Simulation summary

When Ru2Rh3CoAl6 (I4/mmm) is calculated with PBEsol (remark: doubtful), the average DOS within approximately ±0.4 eV of the Fermi level is 0.299 states/eV per atom.
We ran PBEsol+SOC on IrRhCoAl₃(110) (No. 99) (film thickness 4.2 Å) and found that its largest local spin magnetic moment μ_spin is 0.944 μ_B and its maximum absolute m_orb over all atomic sites is 0.116 μ_B.
When a film, in (11-20) orientation, of ordered InP₀.₇₅As₀.₂₅ (approximately 10 Å thick, {110} in cubic notation, with antimony replacing the outermost arsenic) is calculated with r2SCAN+D4, the ionisation energy is 5.22 eV.
We ran vdW-DF2 on neutral Agᵢ in Ag₂HgSiSe₂Te₂ (No. 5) (32-atom supercell, elemental reference states) (remark: doubtful: it includes the strain energy of another functional's geometry) and found that its formation energy is 1.85 eV.
When FeCo₅Pd (No. 160) is calculated with PBEsol, the a is 2.528 Å, the lattice parameter c is 42.74 Å, the mass density is 9.625 g/cm3, the nearest-neighbor distance averaged over all atoms is 2.451 Å and the minimum nearest-neighbour distance is 2.419 Å.
When Cu substituting for Pt in HfPtNi4 (F-43m) (1 in 4) is calculated with AM05 (remark: doubtful: it includes the strain energy of another functional's geometry), the substitutional energy is 0.92 eV.
We ran SCAN+rVV10 on CaMgIn(100) (No. 62) (film thickness 7.7 Å) and found that its workfunction is 3.13 eV.
When K₂AuI₃Br₂ (No. 2) is calculated with r2SCAN+rVV10 (remark: doubtful), the directional harmonic mean hole mass ⟨1/m_h*⟩⁻¹ is 0.150 m_0.
We ran optPBE-vdW on a film, in (110) orientation, of Ca₃SnSe₄ (≈12-Å-thick layer, film plane {100} in the underlying cubic frame) and found that its conduction band minimum below the vacuum level is 2.81 eV.
When Sn(Co) in D019 MoCo₃ (1 out of 18) is calculated with PBEsol, the average DOS within approximately ±0.4 eV of the Fermi level is 1.006 states/eV per atom, the M_tot per cell is 0.000 μ_B and the largest local spin magnetic moment μ_spin is 0.000 μ_B.
We ran HSEsol on the (001) surface of Ni2SeTe2 (P-1) (5.0 Å film) and found that its workfunction is 5.08 eV.
We ran r2SCAN+SOC on neutral Cᵢ in ScZr₃Sn₂ (No. 115) (24-atom supercell, elemental reference states) and found that its formation energy is -0.99 eV.